According to PBE (216 sites) and PyCCE, NV⁻ in 3C-SiC, 1.1% ¹³C and 0.5% ²⁹Si has a contact coupling a of ¹³C at C1 of 53.0 MHz, a nuclear memories per centre of 0.196 and a Ramsey time T2* of 4.42 µs.

At the r2SCAN with core polarisation level, the NV⁻ colour centre in diamond strained by (+0.1, +0.1, 0)% with one back-position Si atom, 0.65% carbon-13 and 6% silicon-29 shows a contact coupling a of ¹³C at C1 of 155 MHz.